First-principles data

Formula, Case, Theory, Remark, Result
"AlN(0001) with a mixed 3:1 NH2:NH3 termination, one group on every top Al atom", "reaction N-H* + Ru(C6H6)(chd) → N-Ru(chd)(C6H6·H)* (Ru(C6H6)(chd) = (benzene)(1,3-cyclohexadiene)ruthenium), 1.00 nm² supercell", optB88-vdW//r2SCAN+rVV10, r2SCAN+rVV10 missed its lab check on barriers; a higher saddle may lie on the way; a lower path may exist; the polar slab has an unscreened field, activation barrier (from the adsorbed state) 3.37 eV; transition-state energy (relative to the separated reactants) 2.62 eV
corundum (Al2O3), "P_Al, q = -4", r²SCAN, such values missed their lab check, "initial-state O 1s binding-energy shift from the perfect crystal (one atom 1.8 Å from the defect's centre) -2.09 eV; initial-state O 1s binding-energy shift from the perfect crystal (one atom 2.1 Å from the defect's centre) -2.09 eV; initial-state O 1s binding-energy shift from the perfect crystal (one atom 2.6 Å from the defect's centre) -2.91 eV; initial-state O 1s binding-energy shift from the perfect crystal (one atom 2.7 Å from the defect's centre) -2.77 eV; initial-state O 1s binding-energy shift from the perfect crystal (one atom 2.8 Å from the defect's centre, the lower in value of 2 sorts there) -1.89 eV; initial-state O 1s binding-energy shift from the perfect crystal (one atom 2.8 Å from the defect's centre, the higher in value of 2 sorts there) -1.77 eV"
gas-phase dissociation Mo(OEt)⁻ → Mo + OEt⁻, -, ωB97M-V//ωB97X-D3(BJ), not checked against measurements, dissociation energy at 0 K 2.20 eV
a-InGaZnO4, "O vacancy (charge +1; the missing O was bonded to 3 In; nearest metals In at 1.9 Å, In at 2.0 Å, In at 2.2 Å, Zn at 3.1 Å and In at 3.2 Å)", HSE06 on r2SCAN geometries, not checked against measurements; a learned potential made the glass; it may ionize in a larger cell; this form is never the stable one in HSE06, "standard deviation of the whole ESR pattern from In, Ga and H hyperfine splittings 320.9 mT; standard deviation of the whole ESR pattern from In, Ga and H hyperfine splittings (without the nucleus that adds most) 48.1 mT; participation ratio of the spin (as a share of a cell of about 170 atoms) 0.047"
"aqueous conversion of [AsO(OH)3] (tetrahedral, singlet) to [As(OH)5] (trigonal bipyramidal, singlet)", water gained or lost referenced to the liquid, r2SCAN-D4/SMD//B3LYP-D4 with no outer waters, not checked against measurements, standard Gibbs energy change at 25 °C 11.0 kJ/mol
Te segregated at the Σ5 (310)[001] symmetric tilt grain boundary in fcc Cu, solute coverage of one atom per 0.81 nm², r²SCAN, only its sign was checked against measurements, Rice-Wang change in the work of separation per solute atom (negative if embrittling) (solute at its most stable site on either fracture surface) -2.29 eV; change in the work of separation per area (solute at its most stable site on either fracture surface) -0.45 J/m²
"C_O with an additional F near the a-SiO2/a-InGaZnO4 interface, model 2", "depth in a-InGaZnO4 = 2.0 Å, relative to interface 1", HISS, one site in one model; includes a wider rearrangement of the stack; not checked against measurements, binding energy (positive if bound) relative to a free F atom (charge +1 before and after) 3.97 eV; binding energy (positive if bound) relative to a free F atom (Fermi level at the CBM of amorphous InGaZnO4) 3.83 eV
"Zr(NEtMe)4 adsorbed on Si(100)-(2×1), with one OH and one H on each dimer, and every OH on the same side of the row", molecularly adsorbed at 0.42 per nm², RPBE-D3//r2SCAN+rVV10, "not checked against measurements; at best metastable, as a reacted form is lower in r2SCAN+rVV10", adsorption energy (negative if bound) -0.91 eV